According to rev-vdW-DF2//r2SCAN+rVV10, the reaction O-[C6H15Si]* + Hf(NMe2)4 → O-Hf(NMe2)3* + [C6H15Si]NMe2 (Hf(NMe2)4 = tetrakis(dimethylamido)hafnium) at a full inhibitor layer of butyl(dimethylamino)dimethylsilane (bound by SiMe2(nBu)(NMe2) + H* → SiC6H15* + C2H7N; 2.5 per nm²) on amorphous HfO2 with 6.7 OH/nm² (1.19 nm² cell) (remark: not checked against measurements; from a constrained structure, not a true saddle; one patch of a glass that a learned potential made) has a transition-state level, with the zero of energy at the separated reactants of 3.66 eV and a ΔE‡ (from the adsorbed state) of 4.36 eV.
At the transition-state theory on r2SCAN+rVV10 level, H2 adsorbed on TiN(111), with a full layer of O in the places of the next N, and H on one O in three, carrying the product of O-H* + RuCpEt(CO)2 → O-RuEt(CO)2* + CpH (0.93 nm² cell) (remark: not checked against measurements; the precursor's own reaction is doubtful) shows an activation energy of non-dissociative desorption at 250 °C (Arrhenius) of 0.01 eV, a log10 of the frequency factor for molecular desorption in s⁻¹ at 250 °C of 13.0, a log10 of the rate constant for non-dissociative desorption in s⁻¹ at 150 °C of 12.9, a log10 of the rate constant for non-dissociative desorption in s⁻¹ at 250 °C of 12.9, a log10 of the rate constant for non-dissociative desorption in s⁻¹ at 350 °C of 12.9 and a log10 of the rate constant for non-dissociative desorption in s⁻¹ at 450 °C of 12.9.
According to r2SCAN+rVV10, the reaction Hf(OiPr)4 → Hf(OiPr)3* + OiPr* (Hf(OiPr)4 = tetraisopropoxohafnium) at a full inhibitor layer of butanethiol (bound by BuSH → C4H9S* + ½ H2; 6.1 per nm²), less one molecule per cell, on bare W(110) (1.48 nm² cell) (remark: not checked against measurements; from a constrained structure, not a true saddle; the reference layer relaxed to a lower form) has a transition-state level, with the zero of energy at the separated reactants of 5.13 eV, a ΔE‡ (from the adsorbed state) of 5.88 eV and a shift of the transition-state energy by the inhibitor, inhibited less uninhibited surface, each at its best site of 8.61 eV.